Computed values

[RPBE//r2SCAN+rVV10] clean Mo(110) surface, reaction PhPO3H2 → C6H6O3P* + H* (by C-H scission; PhPO3H2 = phenylphosphonic acid), 1.12 nm² periodic slab model (remark: not checked against measurements): reaction energy before product desorption, relative to the separated reactants = -1.51 eV
[DFT-r2SCAN] amorphous form of Ga2O3, Ga atom (neighbours O at 1.83, 1.90, 2.00 and 2.03 Å; nearest metal Ga at 2.74 Å; 1.71 Å from the defect) at an O vacancy (charge +1; the missing O was bonded to 3 Ga; nearest metals Ga at 1.7 Å, Ga at 1.7 Å, Ga at 1.8 Å, Ga at 3.7 Å and Ga at 3.7 Å) (remark: a learned potential made the glass; this form is never the stable one in HSE06): s-projected atomic spin population (PAW sphere) = 0.057 electrons, l = 1 projected spin population in the atom's PAW augmentation sphere = 0.051 electrons, local d spin magnetization in the PAW sphere = 0.014 electrons
[r2SCAN+rVV10] initially bare amorphous InGaZnO4, after adsorbing 1.7 HF per nm², 1.16 nm² cell (remark: a rebuilt layer, which a real surface needn't reach; from a provisional projection; one patch of a glass that a learned potential made): mean ICOHP per H-O bond, added H with 1 O neighbors = -9.32 eV, average H–O ICOBI of added H atoms coordinated to 1 O = 0.80
[HSE06-D3(BJ)//r2SCAN+rVV10] Si(001) surface with a 2×1 surface unit cell and H termination, reaction SnCl4(g) + H* → SnCl3* + HCl(g) (exchange with a surface group; the two bonds swap partners) at a surface Si atom, 2.36 nm² simulation cell (remark: not checked against measurements; other bonds change too): energy of the separated products relative to the separated reactants = -0.63 eV, reaction energy excluding product desorption (separated reactants to adsorbed products) = -0.90 eV, desorption energy of the volatile product = 0.27 eV
[r2SCAN+rVV10 with HSE06 band edges] gamma-indium(II) selenide (R3m), interstitial carbon atom, at the chemical-potential limit giving the lowest formation energy, Δμ(C) = 0 eV (elemental reference) (remark: a lower state may be missing; not checked against measurements): defect formation energy at the valence band maximum (q = +1) = 4.64 eV, defect formation energy at the valence band maximum (q = 0) = 4.72 eV, defect formation energy with E_F halfway between the VBM and CBM = 4.72 eV
[a collision-limit estimate on CCSD(T)//PBE0-D3(BJ)] gas-phase reaction SiCl2(OH)2 → SiCl2(OH) + OH (remark: not checked against measurements): upper bound on log10(k∞/s⁻¹) at 200 °C = -42.2, upper bound on log10(k∞/s⁻¹) at 300 °C = -31.5, upper bound on log10(k∞/s⁻¹) at 400 °C = -24.1
[r2SCAN+rVV10] 4H-SiC(11-20) with adsorbed H covering the rest of the surface, loss peak (mostly the Si-H stretch of SiH bonded to three C; the higher in wavenumber of 2 such) in the infrared difference spectrum (after less before, reacting groups only, field normal to the surface, 20 cm-1 line width) of the step SiH4(g) → SiH3* + H* (at two bonded surface atoms (bare Si and bare C)), slab model with a cell area of 1.1 nm² (remark: the product may have lower forms): harmonic vibrational frequency = 2205 1/cm
[r2SCAN+rVV10] non-polar orthorhombic (Pbcn) HfO2 with Al on 6.25% of the cation sites, Sc on 6.25% of the cation sites and compensating vacancies on 3.12% of the O sites, stress-free, one quasi-random Hf28Al2Sc2O62 cell: ECN(Al) = 4.9, mean interatomic distance from Al to its bonded neighbors = 1.863 Å, ECN(Hf) = 5.7, mean interatomic distance from Hf to its bonded neighbors = 2.076 Å, ECN(Sc) = 5.3, mean interatomic distance from Sc to its bonded neighbors = 2.070 Å
[r2SCAN+rVV10 on rescaled rev-vdW-DF2 geometries] O in place of one W atom 3.1 Å below the W(100) surface, O relaxes off the site (remark: the same calculation in rev-vdW-DF2 missed its lab check on pure metals): formation energy of substitutional O on the W site relative to H2O(g) − H2(g) and W(s) = 3.22 eV, segregation energy E_seg with respect to the same type of site at a depth of 4.6 Å (negative if this site is favoured) = -0.41 eV
[r2SCAN+rVV10//rev-vdW-DF2] Ir(CH2CHCH2)2(CH2CCH2) adsorbed on the Ir(111) surface (remark: the same calculation in rev-vdW-DF2 missed its lab check): E_form (ref. Ir(s), CH4(g), H2(g)) = 7.49 eV
[HSE06 (relaxed in HSE06)] amorphous indium gallium zinc oxide (In:Ga:Zn = 4:1:1 in atomic ratio) with interstitial hydrogen, 174-atom supercell, sample 6 (remark: a learned potential made the glass; the activation energy is too high, to judge by measurements): migration energy for long-range transport measured from the global-minimum site, charge state +1 = 1.70 eV
[rev-vdW-DF2//r2SCAN+rVV10] amorphous TiO2 with 4.1 OH/nm², HfCl4 adsorbed on a full inhibitor layer of butylphosphonic acid (bound by BuPO3H2 + OH* → PC4H10O3* + H2O; 3.4 per nm²), less one molecule per cell,, 1.46 nm² periodic slab model (remark: not checked against measurements; a better pose may have been missed; one patch of a glass that a learned potential made; the reference layer relaxed to a lower form): adsorption energy of the intact molecule, negative when bound = -1.17 eV
[DFT-HSE06] C (Fd-3m), Be migration by the interstitial mechanism, path: the lowest for long-range travel, charge +2 (remark: the same calculation in r2SCAN missed its lab check): lowest principal value of the migration dipole tensor, P_saddle − ⟨P_ground⟩ with the ground state averaged over its orientations (positive when it dilates the lattice) = -4.5 eV, intermediate principal value of the saddle-point elastic dipole tensor relative to the orientation-averaged ground state (positive = expansive) = 7.8 eV, ΔP_max, largest principal elastic dipole of the transition state after subtracting the orientation-averaged ground-state dipole (positive for dilatation of the crystal) = 7.8 eV
[r2SCAN-D4//ωB97X-D3(BJ)] exchange reaction WBr5(g) + BH3(g) → WHBr4(g) + BH2Br(g) (remark: not checked against measurements; strong spin-orbit coupling is left out): H(products) − H(reactants) at 298 K = -12.1 kJ mol⁻¹
[r2SCAN+rVV10] amorphous Hf2Si2O5N2 network, reaction Hf-N + HF → Hf-F + H-N of one molecule with one Hf-N bond, one 2.09 Å bond picked for low TS energy, with 3 O and 3 N on the attacked Hf and 1 Si and 2 Hf on the leaving N, whose other bonds make 111° and 122° with the reacting bond (remark: this method missed its lab check on reaction energies; a learned potential made the glass; other bonds change too; the search is unsure in glasses with a metal; the molecule falls apart with no barrier; the attacked bond doesn't fully break): G(products) − G(reactants) at 25 °C with each gas at 1 bar = -1.29 eV, G(products) − G(reactants) at 400 °C with each gas at 1 bar = -0.68 eV, G(products) − G(reactants) at 900 °C with each gas at 1 bar = 0.11 eV
[r2SCAN with semicore states] amorphous In-Ga mixed oxide with a molar In-to-Ga ratio of 1:5, O atom (bonded to 3 Ga at 1.84 to 1.97 Å), sample 1, generated by quenching, no defect introduced (remark: such values missed their lab check; a learned potential made the glass): ¹⁷O quadrupolar coupling constant C_Q = 4.74 MHz